Simulation summary

We ran DFT (PBEsol) on Cl at the Cu(111)/TiN(111) coincidence interface with N-terminated TiN (solute coverage 1 atom per 0.66 nm², 4:3 coincidence cell, 30° rotation, TiN strained -2.4% and -2.4%) (remark: not checked against measurements; an idealized interface, with no sites tried inside the TiN) and found that its segregation energy at the most stable site, relative to a substitutional site in bulk Cu (negative = favorable segregation) is -0.30 eV.
When Mo at the fcc Cu Σ5 (310)[001] symmetric tilt GB (replacing copper 2.7 Å from the grain-boundary plane, one solute atom for every 0.81 nm²) is calculated with DFT (r2SCAN) (remark: this method missed its lab check), the solute binding energy relative to a substitutional site in bulk Cu, negative if bound is -0.22 eV.